Calculated properties

- cubic perovskite caesium calcium hydride: r²SCAN energy of formation -0.5 eV per atom
- Pd5AuSn3 [P6_3/mcm], at 5 GPa: r²SCAN change in volume -3.082 %
- YNi4Ga2Al [R-3m]: LDA (remark: doubtful: it includes the strain energy of another functional's geometry) energy of formation -0.5 eV per atom
- MgNb5O12 [C2]: GGA-PBEsol volume 16 Å³ per atom
- HCl3 [P2_1/m]: RPA@r2SCAN (remark: doubtful: it includes the strain energy of another functional's geometry) energy of formation -0.3 eV per atom
- Fe2BiSbO8 [Immm]: HSE12s largest spin moment on one atom 2.673 μB
- C4Si [R3m], -2.4% uniaxial strain along [0001]: r²SCAN mean transverse strain 0.264 %
- Co4Sn [R-3m]: TM density of states within about 0.2 eV of the Fermi level 1.298 states/eV per atom, spin polarisation near the Fermi level -71.77 %, largest spin moment on one atom 1.901 μB